Calculated properties

Ge2SbGaSe5 (P3m1, No. 156) by HSE06 -> computed Eg^dir 0.593 eV
CuAlPt2F12 (P-1, No. 2) by HSE06 -> computed band-gap energy 1.54 eV
MoSSe, isolated sheet by PBE0@PBE (remark: doubtful) -> electron affinity χ 3.62 eV
cubic Laves phase LaAl2 by PBE -> frequency of the lowest Γ-point optical mode (negative values denote imaginary frequencies) 111.3 1/cm
cubic Rb2TeI6 by PBEsol -> formation energy from the elements -0.99 eV atom⁻¹
Al4P3As (Cm, No. 8), under uniaxial strain of -2.4% in the [010] direction by GLLB-SC -> reciprocal of the direction-averaged inverse hole effective mass 0.363 m₀
Sn2LaNbO6 (P4/mmm, No. 123) by PBEsol -> computed band-gap energy 0.00 eV
InGa3N4 (Pm, No. 6) by SCAN -> effective mass of electrons 0.13 m₀
HfGeSi2O8 (I-4m2, No. 119), ε_biax = -2% in the (001) plane by PBEsol -> reciprocal of the direction-averaged inverse hole effective mass 1.778 m₀, mean biaxial stress (tension positive) -7.808 GPa
Ru2CoNiAl4 (R-3m) by PBEsol -> formation energy from the elements -0.68 eV atom⁻¹
NbWCN (P3m1, No. 156), ε_biax = -1.2% in the (0001) plane by PBE -> average volume per atom 10.7 Å^3/atom
YAl5N6 (P2/m, No. 10) by HSE06 -> computed band-gap energy 3.14 eV
WGa3 (I4/mmm) by PBEsol -> frequency of the lowest Γ-point optical mode (negative values denote imaginary frequencies) 109.0 1/cm
NaLaHf2O6 (P4/mmm, No. 123) by PBEsol -> formation energy from the elements -3.36 eV atom⁻¹
InF3 (Pm-3m, No. 221) by LDA -> formation energy from the elements -2.57 eV atom⁻¹; vs experiment: InF3 (R-3c): formation enthalpy -1189 kJ/mol, or -3.081 eV/atom
TiVO4 (Cmmm) by CHGNet 0.3.0 (machine-learned potential) -> average volume per atom 10.5 Å^3/atom